Simulation summary

Formula  Space group  System  Method  Remark  Result
MoUO4  P2/c  -  r²SCAN+rVV10  -  mean Li half-cell voltage on discharge to 0.05 V 0.81 V; Li storage capacity down to 0.05 V 539 mAh/g; ΔV/V0 after Li uptake to a lower cutoff of 0.05 V 67 %
Co3Mn5Sb4  P-43m  metal: Li, role: anode  r2SCAN  -  mean Li half-cell voltage on discharge to 0.05 V 0.88 V; Li storage capacity down to 0.05 V 343 mAh/g; ΔV/V0 after Li uptake to a lower cutoff of 0.05 V 103 %
USc3S4  R-3m  -  r²SCAN+rVV10  -  mean Li half-cell voltage on discharge to 0.05 V 0.21 V; Li storage capacity down to 0.05 V 428 mAh/g; ΔV/V0 after Li uptake to a lower cutoff of 0.05 V 87 %
Nb2Pu3Np2O12  C2/m  -  r2SCAN  -  mean Li half-cell voltage on discharge to 0.05 V 0.33 V; Li storage capacity down to 0.05 V 406 mAh/g; ΔV/V0 after Li uptake to a lower cutoff of 0.05 V 58 %
Mn2Ga2S5  P-3m1  -  r²SCAN+rVV10  -  mean Li half-cell voltage on discharge to 0.05 V 1.14 V; Li storage capacity down to 0.05 V 916 mAh/g; ΔV/V0 after Li uptake to a lower cutoff of 0.05 V 95 %
ZrTiO4  P2/c  -  r2SCAN  -  mean Li half-cell voltage on discharge to 0.05 V 0.58 V; Li storage capacity down to 0.05 V 621 mAh/g; ΔV/V0 after Li uptake to a lower cutoff of 0.05 V 66 %
Cr3Sc3S7  R3  -  r2SCAN  -  mean Li half-cell voltage on discharge to 0.05 V 0.77 V; Li storage capacity down to 0.05 V 728 mAh/g; ΔV/V0 after Li uptake to a lower cutoff of 0.05 V 81 %
ScCrS3  R-3  -  r2SCAN  -  mean Li half-cell voltage on discharge to 0.05 V 0.92 V; Li storage capacity down to 0.05 V 833 mAh/g; ΔV/V0 after Li uptake to a lower cutoff of 0.05 V 84 %
Cu3AlS4  I-42m  metal: Li, role: anode  r²SCAN+rVV10  -  mean Li half-cell voltage on discharge to 0.05 V 1.73 V; Li storage capacity down to 0.05 V 620 mAh/g; ΔV/V0 after Li uptake to a lower cutoff of 0.05 V 63 %
ScUS3  Cmcm  -  r²SCAN+rVV10  -  mean Li half-cell voltage on discharge to 0.05 V 0.52 V; Li storage capacity down to 0.05 V 424 mAh/g; ΔV/V0 after Li uptake to a lower cutoff of 0.05 V 73 %
Lu2LiNaO4  Pmma  metal: Li, role: anode  r2SCAN  -  mean Li half-cell voltage on discharge to 0.05 V 0.48 V; Li storage capacity down to 0.05 V 60 mAh/g; ΔV/V0 after Li uptake to a lower cutoff of 0.05 V 33 %
SnLi3  Fm-3m  metal: Li, role: anode, start: crystal  r2SCAN  the crystal is unstable  mean Li half-cell voltage on discharge to 0.05 V 0.31 V